r²SCAN run on Ba2Pt2In (C2/c), (010) surface, 6.2 Å film finished: density of states within about 0.2 eV of the Fermi level = 0.607 states/eV per atom
PBEsol run on CoAuIn (P3m1), (11-20) surface, 8.9 Å film finished: density of states within about 0.2 eV of the Fermi level = 0.840 states/eV per atom, spin polarisation near the Fermi level = -47.06 %, largest spin moment on one atom = 1.602 μB
PBEsol run on GaSc₃ (Pm3̄m) finished: density of states within about 0.2 eV of the Fermi level = 1.545 states/eV per atom, mean Fermi velocity = 2.030 10⁵ m/s
HSE06 run on ThOsSi3 (I4mm), (100) surface, 6.3 Å film finished: density of states within about 0.2 eV of the Fermi level = 0.247 states/eV per atom
LDA run on PdPt₂Ta(100) (Pmmn), 13.6 Å film finished: density of states within about 0.2 eV of the Fermi level = 0.450 states/eV per atom
r2SCAN+SOC run on CuTa₅ (C2/m) finished: density of states within about 0.2 eV of the Fermi level = 0.816 states/eV per atom
LDA run on IrRhPd (P-3m1), (10-10) surface, 9.4 Å film finished: density of states within about 0.2 eV of the Fermi level = 1.473 states/eV per atom
HSE06 run on SnGa₂In (P4/nmm) (remark: doubtful) finished: density of states within about 0.2 eV of the Fermi level = 0.463 states/eV per atom
PBEsol run on Ga₄Nb₂Ti(101) (I4/mmm), 8.4 Å film finished: density of states within about 0.2 eV of the Fermi level = 0.665 states/eV per atom
HSE06 run on SnRuSe, (010) film, about 9 Å thick (on the ordered crystal's own axes), with Te for the outermost Se finished: density of states within about 0.2 eV of the Fermi level = 0.403 states/eV per atom
HSE06 run on Al₂Au₂Y(100) (I4/mmm), 8.2 Å film (remark: doubtful) finished: density of states within about 0.2 eV of the Fermi level = 0.393 states/eV per atom
vdW-DF-cx run on AuGa, (10-10) film, about 10 Å thick, with Si for the outermost Ga (remark: doubtful) finished: density of states within about 0.2 eV of the Fermi level = 0.341 states/eV per atom
r2SCAN+rVV10 run on Ti2CuH2 (I4/mmm), (100) surface, 9.3 Å film finished: density of states within about 0.2 eV of the Fermi level = 0.601 states/eV per atom
r2SCAN+D3(BJ)-ATM run on AlGaPd(100) (I4mm), 10.0 Å film finished: density of states within about 0.2 eV of the Fermi level = 0.230 states/eV per atom
r2SCAN+SOC run on PtCu2 (I41/amd), (001) surface, 5.6 Å film finished: density of states within about 0.2 eV of the Fermi level = 0.660 states/eV per atom
HSE06 run on Al₂CuPd(110) (Fm3̄m), 10.6 Å film (remark: doubtful) finished: density of states within about 0.2 eV of the Fermi level = 0.245 states/eV per atom
r²SCAN run on MoW₆(100) (I4/mmm), 6.3 Å film (remark: doubtful: the cells may differ in a second way, such as a distortion that only some of them made, so their differences needn't come from the stated change) finished: density of states within about 0.2 eV of the Fermi level = 1.086 states/eV per atom
PBEsol run on Ga₄AgCa(110) (C2/m), 5.1 Å film (remark: doubtful) finished: density of states within about 0.2 eV of the Fermi level = 0.423 states/eV per atom
PBEsol run on SnAu₅Y₆(010) (Cmmm), 15.2 Å film finished: density of states within about 0.2 eV of the Fermi level = 0.618 states/eV per atom
r²SCAN run on AgAu₅(100) (Cmmm), 12.4 Å film finished: density of states within about 0.2 eV of the Fermi level = 0.258 states/eV per atom
WC run on ZnW₂Ti₃ (P4/mmm) finished: density of states within about 0.2 eV of the Fermi level = 1.191 states/eV per atom
r²SCAN run on ordered Ta₀.₈₇₅Nb₀.₁₂₅(100) (I4/mmm), 9.3 Å film (remark: doubtful) finished: density of states within about 0.2 eV of the Fermi level = 1.339 states/eV per atom
r2SCAN+SOC run on Hf2N (P-3m1) finished: density of states within about 0.2 eV of the Fermi level = 0.679 states/eV per atom, mean Fermi velocity = 3.393 10⁵ m/s
SG4 run on La₄CaN₄ (I4/m) finished: density of states within about 0.2 eV of the Fermi level = 0.577 states/eV per atom
HISS run on GaVHf(100) (P4/nmm), 9.2 Å film finished: density of states within about 0.2 eV of the Fermi level = 0.596 states/eV per atom
HSE06 run on IrRuSc₂, (110) film, about 9 Å thick, with Co for the outermost Ir finished: density of states within about 0.2 eV of the Fermi level = 0.430 states/eV per atom, spin polarisation near the Fermi level = -6.97 %, largest spin moment on one atom = 1.757 μB
PBEsol run on EuAuAs (P63/mmc), (11-20) surface, 4.4 Å film finished: density of states within about 0.2 eV of the Fermi level = 2.479 states/eV per atom, spin polarisation near the Fermi level = 94.28 %, largest spin moment on one atom = 6.778 μB
PBEsol run on MoRu4Co (P-6m2), (11-20) surface, 5.4 Å film finished: density of states within about 0.2 eV of the Fermi level = 1.462 states/eV per atom, spin polarisation near the Fermi level = 7.61 %, largest spin moment on one atom = 1.656 μB
PBEsol+U run on U₂O₂Te (I4/mmm) (remark: doubtful) finished: density of states within about 0.2 eV of the Fermi level = 1.407 states/eV per atom, spin polarisation near the Fermi level = 98.70 %
r2SCAN+rVV10 run on In₂Ir₂Sr(100) (P4/nmm), 4.5 Å film finished: density of states within about 0.2 eV of the Fermi level = 0.460 states/eV per atom
PBEsol run on Sn₂Nb (I4/mmm) finished: density of states within about 0.2 eV of the Fermi level = 0.382 states/eV per atom, mean Fermi velocity = 5.842 10⁵ m/s
r²SCAN run on ordered Mg₂In₂.₅Ga₀.₅ (P4/mmm) finished: density of states within about 0.2 eV of the Fermi level = 0.352 states/eV per atom